r2SCAN meta-GGA gives amorphous indium gallium zinc oxide with In:Ga:Zn = 3:1:1 (remark: a learned potential made the glass; not checked against measurements) an average conduction-band electron effective mass of 0.213 mₑ.
rev-vdW-DF2 gives H2O* → OH* + H* on Ir(111) precovered with 9.7 O/nm² (1.03 nm² cell) (remark: not checked against measurements; the layer rearranges into a higher form than its reference, and a lower one may exist; the search may have missed a lower arrangement of the layer) an energy change of the surface reaction, each species adsorbed on its own of 0.98 eV.